When B3 BeTe (temperature: 900, bands: hse06, carriers: electrons, doping: 19) is calculated with AMSET without the carriers' screening of phonons (r2SCAN's bands fitted to HSE06's, with spin-orbit coupling), the n-type Seebeck coefficient S (10¹⁹ cm⁻³, 900 K, AMSET) is -440 μV/K, the n-type PF_max at 900 K calculated with AMSET is 40.6 μW/(cm K²), the maximum n-type power factor along the best axis at 900 K (AMSET) is 40.6 μW/(cm K²), the n-type power factor anisotropy at 900 K (AMSET, best-axis peak over worst-axis value at the same doping) is 1.0 and the peak dimensionless figure of merit for electron carriers at 900 K with an assumed phonon thermal conductivity κ_ph is 1.62.

When Li₂HfPd₂Ag (P4/mmm) is calculated with DFT (r2SCAN), the magnetic moment per atom is 0.00 μB/atom.